Formula, Symmetry, Case, Functional, Remark, Result, measured
As₂Te₂S, "R3m, rhombohedral", -, PBE+D3(BJ), doubtful, hole mass (harmonic mean over directions) 0.051 m_e, -
MgCdHgSe₃, "P3m1, trigonal", -, PBEsol+D3(BJ), doubtful: the gap is so narrow that the bands may be inverted, hole mass (harmonic mean over directions) 0.094 m_e, -
K₂AgFeF₆, "Fm3̄m, cubic", "ε = +2% along [111], all other strain components zero", PBE+U, not the ground state; doubtful, hole mass (harmonic mean over directions) 1.702 m_e, -
matlockite-type BaFI, P4/nmm, -, GGA-PBE, doubtful, hole mass (harmonic mean over directions) 1.003 m_e, -
Li2PNbS6, R3, +1% uniaxial strain along [1-100], PBE+D3(BJ), doubtful, hole mass (harmonic mean over directions) 1.387 m_e, -
orthorhombic SiSe2, Ibam, "+1.5% biaxial strain in the (001) plane, other dimensions held", r2SCAN+rVV10, -, "hole mass (harmonic mean over directions) 1.378 m_e; energy relative to the unstrained cell 0.600 meV/atom; mean in-plane stress, positive in tension 0.340 GPa", -
α-SnSe, -, uniaxially strained by +2.25% along [010], rev-vdW-DF2, doubtful, hole mass (harmonic mean over directions) 0.260 m_e, "unstrained SnSe (orthorhombic, distorted NaCl, Pnma): hole mass 0.15 m_e"
HfSn₃S₂Se₆, "P3m1, trigonal", -, PBE+D3(BJ), doubtful, hole mass (harmonic mean over directions) 1.049 m_e, -
ordered W₀.₂₅Mo₀.₇₅S₁.₂₅Se₀.₇₅, "Cm, monoclinic", "ε_biax = +2.4% in the (100) plane, all other strains zero", PBE+D3(BJ), -, "hole mass (harmonic mean over directions) 0.703 m_e; energy relative to the unstrained cell 16.51 meV/atom; mean in-plane stress, positive in tension 5.768 GPa", -
Al₃Ta₃N₈, "P6̄, hexagonal", -, DFT-LDA, doubtful, hole mass (harmonic mean over directions) 1.397 m_e, -
tetragonal chalcocite (Cu₂S), -, "ε = +1% along [110], all other strain components zero", r²SCAN, doubtful, hole mass (harmonic mean over directions) 1.012 m_e, "Cu2S (P21/c): hole mass 1.7 m_e (approximate, p-type bulk)"
La₂ScAlO₆, "C2/m, monoclinic", -, GGA-PBEsol, -, hole mass (harmonic mean over directions) 1.443 m_e, -
AgLiTa2O6, Cmmm, -, r²SCAN, -, hole mass (harmonic mean over directions) 0.974 m_e, -
ordered InCl₀.₅Br₀.₅, -, "2D slab, +1% in-plane biaxial strain", WC, -, hole mass (harmonic mean over directions) 0.663 m_e, -
AgSbCl4, P3m1, -, PBE+D3(BJ), -, hole mass (harmonic mean over directions) 1.234 m_e, -
tetragonal SrZrO₃, -, uniaxially strained by +1.6% along [001], GLLB-SC, doubtful, hole mass (harmonic mean over directions) 2.929 m_e, -